DFT results

bare Mo(110), surface Mo atom (bonded to 10 Mo, and to C of the adsorbate; level with the adsorbate-free surface's top heavy atom; one of 3 alike) beside the adsorbed product of the step NMe2* → NMe* + CH3* (earlier: NMe2 is adsorbed alone), coverage 0.89 per nm² by PBEsol ΔSCF on r2SCAN+rVV10 geometries (remark: its lab check passed, but had no case like this; the product may have lower forms) -> core-level Mo 3d5/2 binding energy (from the Fermi level, calibrated to one measured line) 227.74 eV, core-level Mo 3d5/2 binding-energy shift (relative to the substrate's own line) -0.16 eV
bare Ru(0001) surface, Mo atom (bonded to 4 N, and to 3 Ru of the surface) of intact adsorbed Mo(NMe2)4, surface coverage 0.99 nm⁻² by PBEsol ΔSCF on r2SCAN+rVV10 geometries (remark: its lab check passed, but had no case like this; its calibration, in a metal, may not carry over; less sure for a transition metal in a compound) -> core-level Mo 3d5/2 binding energy (from the Fermi level, calibrated to one measured line) 228.70 eV
(101) surface of α-cristobalite SiO2 with a single-silanol density of 4.9 nm⁻², Mo atom (in CH3Cl3MoO; bonded to O and 3 Cl, and to 2 O of the surface) of the adsorbed product of the step O-MoCl4* + MeOH → O-MoCl3(OMe)* + HCl (earlier: MoCl5 binds at O-H and loses Cl as HCl), surface coverage 0.61 nm⁻² by PBEsol ΔSCF on r2SCAN+rVV10 geometries (remark: its lab check passed, but had no case like this; its calibration, in a metal, may not carry over; the product may have lower forms; about the mean of a spin-split line; functionals disagree widely; less sure for a transition metal in a compound) -> core-level Mo 3d5/2 binding energy (from the vacuum level of the adsorbate-free surface, calibrated to one measured line) 237.60 eV
a-HfO2 with OH coverage of 6.7 nm⁻², Mo atom (bonded to 2 O and 2 Cl, and to 2 O of the surface) of intact adsorbed MoO2Cl2, surface coverage 0.84 nm⁻² by r2SCAN ΔSCF on r2SCAN+rVV10 geometries (remark: its lab check passed, but had no case like this; one small patch, and a learned potential made the glass; its calibration, in a metal, may not carry over; less sure, as electrons probably drifted into a level that the hole pulls down; functionals disagree widely; less sure for a transition metal in a compound) -> core-level Mo 3d5/2 binding energy (from the vacuum level of the adsorbate-free surface, calibrated to one measured line) 237.37 eV